Task: estimate the optB88-vdW on rev-vdW-DF2 geometries result for an ordered monolayer of the thiol C18H38S (R-SH → RS* + H*, R = octadecyl, H* on a surface anion) on bare monoclinic ZrO2(-111) (remark: not checked against measurements; a small difference, which magnifies errors; at one density or more, protons moved, so the layer isn't quite the equation's product).
Answer: energy change per molecule added on taking the packing density from 2.25 to 4.51 per nm² (negative if energy is released) -3.0 eV

Task: estimate the PBE0-D3(BJ) result for the gas-phase reaction MgCp(iPr) → MgCp + iPr (remark: not checked against measurements).
Answer: bond dissociation energy at 298 K (as an enthalpy) 200.3 kJ mol⁻¹ and reaction entropy at 298 K and 1 bar 156 J/(mol K)

Q: What does DFT-r2SCAN give for a carbon–aluminum defect pair (C$_\text{Si}$–Al$_\text{Si}$) in low quartz (SiO$_{2}$) (charge -1, C1 symmetry, local vibrational mode: the 3rd highest of 5, in a phonon gap) (remark: its lab check passed, but had no case like this)?
A: The ¹²C→¹³C isotope shift of the harmonic frequency for the defect's C atom is -13.2 cm-1.

Task: estimate the r2SCAN+rVV10 result for wz-ZnO with a cation-site Cd concentration of 4.17% (no applied stress, one SQS realization with cell contents Zn$_{46}$Cd$_{2}$O$_{48}$) (remark: not checked against measurements).
Answer: a 3.240 Å and lattice constant c 5.217 Å

Task: estimate the CCSD(T)//ωB97X-D3(BJ) result for the process CFBrI(g) + e⁻ → CFI(g) + Br⁺(g) + 2e⁻ (remark: not checked against measurements).
Answer: E$_{th}$ (thermochemical, 0 K) 13.64 eV

Q: What does DFT-r2SCAN give for the Σ57 (445)[1-10] symmetric tilt grain boundary in CsCl-type IrAl (remark: not checked against measurements)?
A: The work of separation is 3.36 J/m^2.

Task: estimate the ωB97M-V//ωB97X-D3(BJ) result for the gas-phase dissociation MoCl3(OEt)⁺ → MoCl3⁺ + OEt (remark: not checked against measurements; a structure keeps a stray imaginary mode).
Answer: 0 K dissociation energy 4.22 eV

Task: estimate the PBE0-D3(BJ) result for the gas-phase reaction Zr(N(CH3)2)4 → ZrH(N(CH3)2)3 + CH3NCH2.
Answer: magnitude of the imaginary frequency at the transition state 149 cm-1, C-H separation at the saddle point for the dissociating bond 2.331 Å, Zr-N separation at the saddle point for the dissociating bond 2.444 Å and transition-state Zr–H distance for the bond being formed 1.94 Å